reaction Ru(CH2CHCHCH2)(PhEt)* → Ru(CH2CHCHCH)(PhEt)* + H* on Ru(0001) precovered with 7.5 O per nm², 1.59 nm² cell, PhEt: ethylbenzene by harmonic transition-state theory on r2SCAN+rVV10//rev-vdW-DF2 (remark: the same calculation in rev-vdW-DF2 missed its lab check on clean surfaces' barriers; the barrier may be far too high, as the path may not begin at the reactant's lowest pose; may be too fast, as any rise to the separated fragments isn't counted) => log10 of the reactive sticking coefficient at 300 °C, neglecting site blocking by the layer 0.0
(CH₃)₃CN-elimination step of adsorbed Mo((CH₃)₃CN)2(N(CH₃)₂)2 on Mo(110) at an Si areal density of 11.4 nm⁻², yielding Mo((CH₃)₃CN)(N(CH₃)₂)2* and (CH₃)₃CN*, 1.75 nm² surface supercell by harmonic transition-state theory on RPBE//rev-vdW-DF2 (remark: the surface itself rearranges; may be too fast, as any rise to the separated fragments isn't counted) => log₁₀ of the surface reaction probability per collision from the gas phase at 300 °C -29.5